Simulation summary

Calculations on Hf3Ti4N7 (R-3m) (+1.6% biaxial strain in the (0001) plane) with DFT (PBE) yield a strain component in the direction normal to (0001) of -1.236 %.
Calculations on Mo3 S8 Ta1 (P-6m2, hexagonal) (-1.5% biaxial strain in the (0001) plane) with PBE+D3(BJ) yield a strain component in the direction normal to (0001) of 0.469 %.
Calculations on Ge1 Mg1 N2 (R3m, rhombohedral) (-0.75% biaxial strain in the (0001) plane) with DFT (PBEsol) yield a strain component in the direction normal to (0001) of 0.287 %.
Calculations on Pt4 S1 Se4 Te3 (P3m1, trigonal) (+0.75% biaxial strain in the (0001) plane) with PBE+D3(BJ) yield a strain component in the direction normal to (0001) of -0.911 %.
Calculations on Ba4 Hf1 O6 (R-3c, rhombohedral) (+1% biaxial strain in the (0001) plane) with DFT (PBE) yield a strain component in the direction normal to (0001) of -0.448 %.
With DFT (PBEsol), we obtain for Cu3 Ni1 (R-3m, rhombohedral) (+1% biaxial strain in the (0001) plane) a strain component in the direction normal to (0001) of -0.719 %.
With DFT (PBE), we obtain for Al10 Mo1 W1 (P312, trigonal) (-2% biaxial strain in the (0001) plane) a strain component in the direction normal to (0001) of 0.842 %.
Calculations on Hf3 S4 Se4 Zr1 (P3m1, trigonal) (+2.4% biaxial strain in the (0001) plane) with PBE+D3(BJ) yield a strain component in the direction normal to (0001) of -1.034 %.
Calculations on Ba1 Ca1 O12 Sb4 (P-31m, trigonal) (+0.8% biaxial strain in the (0001) plane) with DFT (PBEsol) yield a strain component in the direction normal to (0001) of -0.805 %.
Calculations on Cd2 S1 Se1 (P3m1, trigonal) (-1.5% biaxial strain in the (0001) plane) with DFT (PBEsol) yield a strain component in the direction normal to (0001) of 1.376 %.
With DFT (PBEsol), we obtain for Br2 Cs1 K1 (P-3m1, trigonal) (+0.75% biaxial strain in the (0001) plane) a strain component in the direction normal to (0001) of -0.521 %.
With rev-vdW-DF2, we obtain for 2H-WTe2 (-0.75% biaxial strain in the (0001) plane) a strain component in the direction normal to (0001) of 0.356 %.